Q: What does RPBE on rescaled r²SCAN geometries give for a free-standing 0.75 nm diameter [100] nanowire of Ru2Al3 (I4/mmm) (10 atoms per repeat, as Al6Ru4, 300 K, current along the wire) (remark: not checked against measurements; functionals differ widely on its moments)?
A: The Sharvin conductance is 5.09 G₀, the ballistic conductance per unit cross-sectional area is 0.875 ×10¹⁵ S/m², the specific ballistic conductance (G/A) divided by its bulk value is 1.83, the bulk-normalized conductivity (CRTA, same τ as bulk) is 1.09 and the majority-spin fraction of the ballistic conductance is 49 %.

Task: estimate the HSE06 on r²SCAN geometries result for Ge on Si's site at the 90° Shockley partial in Si (Fd-3m) (Burgers vector 1/6⟨112⟩, line along ⟨110⟩, glide plane (111), core structure: glide set, with the single-period reconstruction, one defect per 15.4 Å of line) (remark: the same calculation in r2SCAN missed its lab check).
Answer: segregation energy to the dislocation for charge state 0, sign chosen so that positive means attraction 0.10 eV